Computed values

| Compound | Symmetry | Case | Functional | Remark | Result |
|---|---|---|---|---|---|
| Na2SeO4 | Fddd | neutral Na interstitial, 28-atom cell, from the pure elements | SCAN | doubtful: it includes the strain energy of another functional's geometry | defect formation energy -0.11 eV |
| Hf2P3I3 | Pm | 2D form, 1 layer | DFT-PBE | doubtful | work function 4.18 eV |
| CsSeO4 | I41/amd | neutral Se vacancy, 24-atom cell | DFT-PBEsol | - | density of states within about 0.4 eV of the Fermi level 0.551 states/eV per atom |
| BiSbTe3 | R3m | - | r²SCAN+D4 | doubtful: it includes the strain energy of another functional's geometry | energy of formation -0.19 eV per atom |
| Ga4PAs2Sb | Cm | - | DFT-PBE | without LO-TO splitting | top optical phonon 333 cm⁻¹ |
| Hf4Al3 | Cmmm | Cd-on-Al substitution, 1 in 12 | DFT-PBE | - | density of states within about 0.4 eV of the Fermi level 0.491 states/eV per atom |
| TlBS3 | P21/c | (010) surface, 11.8 Å film | DFT-PBEsol | - | ionization potential 4.76 eV |
| ordered PbSe0.5S0.5(110) surface | P4/mmm | 12.2 Å film | DFT (LDA) | - | ionization potential 4.77 eV |